DFT results

r2SCAN+rVV10 predicts that zinc blende Al0.75Sc0.25N with Ca on 4.17% of the cation sites and Hf on 4.17% of the cation sites (stress-free, one quasi-random Al32Sc12Hf2Ca2N48 cell) has a volume/cation of 23.52 Å3.